Simulation summary

hexagonal GaN, defect pair of the fluorine interstitial and manganese incorporated on the gallium sublattice, charge 0, spin 3/2, about Cs symmetry, nucleus: Ga with 4 N at 1.93 to 1.96 Å, 3.19 Å from the atom with the most spin, mean of 2 alike by PBEsol on HSE06 geometries (remark: the isotropic part lacks core polarization) -> Fermi contact term for ⁶⁹Ga 17.8 MHz, ⁶⁹Ga anisotropic hyperfine parameter b (A∥ = a + 2b) 0.76 MHz